Computed values

crystal & symmetry & functional & enthalpy of formation [eV atom⁻¹] \\
\hline
MgAlSbTe & #160 & r2SCAN+rVV10 & -0.58 \\